| Formula | Symmetry | System | Theory | Result |
|---|---|---|---|---|
| MnP-type PtGe | Pnma | (001) surface, 9.3 Å film | PBE | surface energy per unit area 1.08 J/m² |
| Cd2ZnTe3 | P3m1, trigonal | - | bond-order (force field) | atomic volume 31.8 Å^3/atom |
| NaTiAsCl(11-20) surface | R3m, rhombohedral | 7.0 Å slab | LDA | average nearest-neighbor distance 2.565 angstrom; vertical distance between the film's topmost and bottommost nuclei 7.248 angstrom; smallest interatomic separation 2.438 angstrom |
| TaWMoN3 | R3, rhombohedral | Pb-on-W substitution, +0.75% biaxial strain in the (0001) plane, 1/4 doping | PBE | lattice parameter a 5.068 angstrom; length of lattice vector c 8.852 angstrom; average of the 6 shortest interatomic distances from the doping site 2.464 angstrom; per-atom volume change ΔV/V0 3.207 % |
| W3Mo2Si10 | C2/m, monoclinic | - | PBE | density of states within about 0.4 eV of the Fermi energy 0.123 states/eV per atom |
| SnSSe | Cm, monoclinic | 2D slab, 1 ML | PBE+D3(BJ) | cleavage energy Ecl 0.33 J/m² |
| Zn6Se2STe3 | P31m, trigonal | - | PBE0 | calculated band gap Eg 2.16 eV |
| In2GaN3 | P3m1, trigonal | neutral Ga self-interstitial, 36-atom host supercell, chemical potentials taken from the elemental phases | PBE | energy of formation 3.61 eV |
| Hg3Zn3Se3TeS2 | P31m, trigonal | - | r2SCAN+D3(BJ) | speed of sound (longitudinal, polycrystalline) 3.557 km s⁻¹; polycrystalline shear wave velocity 1.723 km s⁻¹; θD from elastic constants 196.7 K |
| SnGe2Si3N8 | C2 | Ga substituting for Si (site 1 of 2), 1 in 6 | PBEsol | net spin magnetic moment per cell 0.998 Bohr magnetons; max. atomic spin moment ms 0.144 Bohr magnetons |
| CoNiSi2 | - | (110) film, about 9 Å thick ({110} on the underlying tetragonal axes), with Fe for the outermost Co | PBE | average nearest-neighbor distance 2.326 angstrom; vertical distance between the top and bottom atoms 6.718 angstrom; distance from a substituent to the closest unsubstituted atom of the slab 2.291 angstrom |
| rock-salt InP | Fm-3m | - | LDA | density of states within about 0.2 eV of the Fermi energy 0.561 states/eV per atom; average vF 7.489 10⁵ m/s |
| LiBSTe | Pmm2, orthorhombic | - | PBE | density of states within about 0.4 eV of the Fermi energy 0.185 states/eV per atom |
| titanium disilicide | - | slab model of the (001) surface, slab thickness of about 7 Å | PBEsol | density of states within about 0.2 eV of the Fermi energy 0.453 states/eV per atom |
| IrCo2CuAl4 | R-3m, rhombohedral | Au-on-Cu substitution, 1 out of 4 | PBEsol | density of states within about 0.4 eV of the Fermi energy 0.463 states/eV per atom; electron spin polarization in an energy window around EF -4.59 %; max. atomic spin moment ms 0.169 Bohr magnetons |
| InGa2As2Sb | P3m1 | (11-20) surface, 6.4 Å film | PET-MAD-S 1.6+D3(BJ) (machine-learned potential) | surface energy per unit area 0.64 J/m² |